{"compound": "monoclinic Cs8Cd9Te15", "space_group": "Cm", "system": "gap: HSE06, wavelength: 589, thickness: 500", "method": "r²SCAN with spin-orbit coupling, by independent particles and with the shift to HSE06's gap, at long wavelengths", "long-wave refractive index by independent particles with spin-orbit coupling": 2.45, "long-wave birefringence by independent particles with spin-orbit coupling": 0.220}
{"compound": "tetragonal ScAlTeO6", "space_group": "P42nm", "system": "gap: HSE06, wavelength: 589, thickness: 500", "method": "r²SCAN with spin-orbit coupling, by independent particles and with the shift to HSE06's gap, at long wavelengths", "long-wave refractive index by independent particles with spin-orbit coupling": 1.91, "long-wave birefringence by independent particles with spin-orbit coupling": 0.095}
{"compound": "trigonal Ga5As5H5I2BrCl2", "space_group": "P3m1", "system": "gap: HSE06, wavelength: 589, thickness: 500", "method": "r²SCAN with spin-orbit coupling, by independent particles and with the shift to HSE06's gap, at long wavelengths", "long-wave refractive index by independent particles with spin-orbit coupling": 2.41, "long-wave birefringence by independent particles with spin-orbit coupling": 0.292}